Formula, System, Theory, Remark, Result
an N vacancy near the interface of SiO2 on GaN(1-100), "6.2 Å into the GaN from interface 2, at a site bonded to 4 Ga", DFT-r2SCAN, one site in one model; the same calculation in HSE06 missed its lab check, "ε(+1/0) − E_VBM, GaN 2.36 eV"
interstitial hydrogen close to the interface between Al₂O₃ and GaN(0001), "5.1 Å into the amorphous Al2O3 from interface 1, the Ga face, (0001), of GaN against Al2O3, bonded to 1 O at charge +1, bonded to 1 Al at charge -1", HISS, one site in one model; includes a wider rearrangement of the stack; the same calculation in HSE06 missed its lab check, "ε(+1/-1) − E_VBM, GaN 3.57 eV"